1. amorphous indium gallium zinc oxide with an atomic ratio of In:Ga:Zn = 3:1:2, O atom (neighbours Ga at 1.87 Å (which has 5 O), Zn at 1.97 Å (4 O), In at 2.07 Å (6 O), Zn at 2.32 Å (4 O); 3.83 Å from the defect) at interstitial H (charge -1; as H on metal; nearest metals Zn at 1.7 Å, Zn at 1.7 Å, In at 3.0 Å, In at 3.2 Å and Ga at 3.3 Å): LAK ΔSCF on r2SCAN geometries (remark: not checked against measurements; a learned potential made the glass; the structure isn't a minimum in HSE06; usually not the lowest form at this charge; includes a lasting rearrangement of the glass; without the cell's charged background, about 0.2 eV higher per unit of positive charge) O 1s chemical shift in binding energy, referenced to the average of all O sites in the defect-free film 0.06 eV
2. hydroxylated m-HfO<sub>2</sub> (-111) surface, terminal OH density 2.3 nm⁻² and bridging OH density 2.3 nm⁻², following replacement of 0.8 OH nm⁻² by F, reaction OH(surface) + 1/2 F2(g) → F(surface) + 1/2 O2(g) + 1/2 H2(g), simulation cell with a 1.31 nm² cross-section parallel to the surface: rev-vdW-DF2//r2SCAN+rVV10 (remark: not checked against measurements) mean energy of reaction for building up this coverage from zero -0.81 eV
3. SiC (space group P6<sub>3</sub>mc, No. 186), γ-line for a rigid shift of 1/3[1-100] on the (0001) plane, 6H, glide-set plane, in-plane biaxial tension, ε = +2%: r2SCAN modulus of the Burgers vector for this slip 1.813 Å
4. initially bare NiAl(110), after adsorbing 1.1 N per nm², 0.92 nm² cell: r2SCAN+rVV10 ⟨q<sub>Bader</sub>⟩ before modification, surface Al sites taking up 1 added N 1.68 e, q_Al from Bader analysis, averaged over surface Al with 1 bonded added N, after modification 1.86 e, average initial length of the Al–Ni back bonds left unbroken by the modification, for surface Al atoms that bond to 1 added N 2.485 Å, mean interatomic distance along intact Al–Ni back bonds in the modified surface, for surface Al binding 1 added N 2.548 Å
5. α-quartz SiO<sub>2</sub>, substitutional As impurity at the Si site neighboring a substitutional N impurity at the O site, charge +1, C1 symmetry, local vibrational mode: the only one, an asymmetric Si-N-As stretch, in a phonon gap: r2SCAN fraction of the mode's kinetic energy localized on the defect's N atom 0.75, fraction of the mode's kinetic energy on a Si atom 1.76 Å from the defect's N atom 0.10, fraction of the mode's kinetic energy on one As atom 1.76 Å from the defect N atom 0.06, polar angle θ of the displacement relative to c (defect N) 54 deg
6. amorphous InZnO_x (In/Zn = 2/1), O atom (bonded to 2 In and 1 Zn; 3.21 Å from the defect) at an O vacancy holding one H (charge +1; as H on metal; the missing O was bonded to 3 In and 1 Zn; nearest metals Zn at 1.8 Å, In at 2.1 Å, In at 2.3 Å, In at 2.6 Å and In at 3.4 Å): r2SCAN (remark: not checked against measurements; a learned potential made the glass; without the cell's charged background, about 0.2 eV higher per unit of positive charge; with the core hole its sign may differ) initial-state O 1s core-level shift (CLS) from the mean O binding energy in the defect-free film -0.20 eV, defect-induced initial-state shift in the O 1s binding energy of the same atom 0.15 eV
7. gas-phase reaction [AgCl]2 → 2 AgCl: PBE0-D3(BJ) (remark: not checked against measurements) dissociation enthalpy (T = 298 K) 173.2 kJ/mol, molar reaction entropy Δ_rS_m at 298 K and 1 bar 136 J/(mol K)
8. a-InGaZnO<sub>4</sub> model prepared by cooling at 3 K/ps, O atom (bonded to 1 Ga and 2 Zn; 2.43 Å from the defect) at interstitial H (charge +1; as a hydroxyl; nearest metals Zn at 2.4 Å, In at 2.7 Å, Zn at 2.9 Å, Ga at 3.0 Å and Zn at 3.0 Å): r2SCAN (remark: not checked against measurements; a learned potential made the glass; includes a lasting rearrangement of the glass; without the cell's charged background, about 0.2 eV higher per unit of positive charge; with the core hole its sign may differ) initial-state O 1s core-level shift (CLS) from the mean O binding energy in the defect-free film -0.08 eV, defect-induced initial-state shift in the O 1s binding energy of the same atom 0.21 eV
9. 2H-phase MoSe<sub>2</sub> (P63/mmc) with 2.08% P-for-Se substitution (dopant concentration 6.7×10²⁰ cm⁻³), layered bulk, neutral dopants in a periodic supercell, undoped r2SCAN+rVV10 lattice parameters, without SOC: LAK on r2SCAN+rVV10 geometries (remark: not checked against measurements) p/N<sub>A</sub> 1
10. β-Si<sub>3</sub>N<sub>4</sub>, substitutional Ge impurity at the Si site neighboring a N vacancy, N site with Si coordination number 3 and average bond distance 1.74 Å, supercell moment 0 μB for charge -1, 1 μB for charge -2, metastable atomic arrangement for charge -1: DD-r2SCAN (2-/-) charge transition level above the VBM 5.25 eV, (2-/-) charge transition level below the CBM 1.70 eV
11. CHNH<sub>2</sub>* → CHNH* + H* on Si-terminated TiSi(210) (b < c < a): rev-vdW-DF2 (remark: this method missed its lab check) transition-state energy relative to the adsorbed reactant 1.25 eV
12. dissociative electron attachment to gas-phase Zr(SiH<sub>3</sub>)Cl<sub>3</sub> producing ZrCl<sub>3</sub>⁻ and SiH<sub>3</sub>: ωB97M-V//ωB97X-D3(BJ) (remark: not checked against measurements; a ground state's spin is unsure) 0 K thermochemical limit for the reaction 0.92 eV
13. reaction Sc(CH3NC(CH3)NCH2)(Me-amd)* → Sc(Me-amd)* + CH3NC(CH3)NCH2* on Sc/Si-terminated ScSi(010) (axes c < a < b), Me-amd: N,N'-dimethylacetamidinate: rev-vdW-DF2 (remark: the program warned about an electronic state) Sc–N distance in the transition state, breaking bond 3.59 Å, imaginary frequency of the transition state (magnitude, rigid slab) 51 cm-1, q<sub>ads</sub>(TS), net Bader charge -1.69 e, zero-point energy correction to the forward activation energy -0.05 eV
14. bare Mo(110) surface, ordered monolayer of the carboxylic acid C9H18O2 (R-COOH → RCOO* + ½ H2, R = octyl), 3.58 molecules/nm², 1 per cell: rev-vdW-DF2 (remark: not checked against measurements; a carboxylate has bent over, and binds through its carbon too) per-molecule reaction energy ΔE<sub>r</sub> (from the uncoated surface and gaseous reactant, ΔE<sub>r</sub> < 0 favorable) -2.99 eV, area-normalized reaction energy with respect to the uncoated substrate and the vapor (negative values favorable) -10.7 eV/nm²
15. reaction CCHC* → CHC* + C* on Ru(0001) precovered with 3.9 CN per nm², 1.02 nm² of surface per periodic cell: r2SCAN+rVV10//rev-vdW-DF2 (remark: the same calculation in rev-vdW-DF2 missed its lab check on clean surfaces' barriers) E<sub>TS</sub> − E(separately adsorbed products) 1.01 eV, TS energy shift, covered minus clean surface, gas-referenced 0.83 eV
16. free-standing α-PbO<sub>2</sub>-type (Pbcn) TiO<sub>2</sub>(100) slab with 8 cation layers, hkl relative to a 4.5 Å × 5.5 Å × 4.9 Å cell, unpassivated: r2SCAN+rVV10 (remark: not checked against measurements; the k-mesh can miss a band edge) electron affinity measured from the bulk E<sub>C</sub> to the mean of the two surface vacuum levels 5.11 eV